First-principles data

- YPb2SbO6 [C2/m], neutral missing Sb atom (v_Sb), 40 atoms per supercell, pure elements as reference: LDA (remark: doubtful: it includes the strain energy of another functional's geometry) defect formation enthalpy ΔHf 10.7 eV
- CsMg2Cd2As3 [P4mm], neutral Cs vacancy, 32-atom cell, from the pure elements: PBEsol defect formation enthalpy ΔHf 2.8 eV
- iron copper cadmium oxide Fe4Cu3CdO12 [Im-3], neutral Cu-on-Fe antisite defect (Cu_Fe), 40 atoms per supercell, pure elements as reference: r2SCAN+rVV10 (remark: doubtful: it includes the strain energy of another functional's geometry) defect formation enthalpy ΔHf 2.6 eV
- intermetallic FePtPd2 [P4/mmm], neutral missing Pt atom (v_Pt), 32 atoms per supercell, pure elements as reference: r2SCAN defect formation enthalpy ΔHf 1.8 eV
- HfZrSbAs [P-6m2], neutral missing Hf atom (v_Hf), 32 atoms per supercell, pure elements as reference: optB88-vdW (remark: doubtful: it includes the strain energy of another functional's geometry) defect formation enthalpy ΔHf 1.9 eV
- Ac2NOCl [P3m1], neutral missing N atom (v_N), 30 atoms per supercell, pure elements as reference: HSE06 (remark: doubtful: it includes the strain energy of another functional's geometry) defect formation enthalpy ΔHf 3.6 eV
- ScSb5Se3Te6 [P1], neutral Te-on-Sb antisite defect (Te_Sb) (site 2 of 5), 30 atoms per supercell, pure elements as reference: LDA (remark: doubtful: it includes the strain energy of another functional's geometry) defect formation enthalpy ΔHf 0.9 eV
- vanadium carbide V4C3 [Cmmm], neutral missing vanadium atom (Va_V) (4-fold site), in the carbon-rich limit, using a cell of 28 atoms: r2SCAN defect formation enthalpy ΔHf 2.7 eV
- Sc4In2AlN7 [Imm2], neutral N vacancy (site 1 of 7), 28-atom cell, from the pure elements: PBEsol defect formation enthalpy ΔHf 2.9 eV
- Sb6Se2Te7 [Cm], neutral missing Sb atom (v_Sb) (site 3 of 6), 45 atoms per supercell, pure elements as reference: r2SCAN (remark: doubtful: it includes the strain energy of another functional's geometry) defect formation enthalpy ΔHf 1.2 eV
- Li2HOCl [P4mm], neutral Cl vacancy, 40-atom cell, from the pure elements: LDA (remark: doubtful: it includes the strain energy of another functional's geometry) defect formation enthalpy ΔHf 5.0 eV
- intermetallic Pd2Au5Ag [Pbam], neutral missing Pd atom (v_Pd), 32 atoms per supercell, pure elements as reference: LDA (remark: doubtful: it includes the strain energy of another functional's geometry) defect formation enthalpy ΔHf 1.6 eV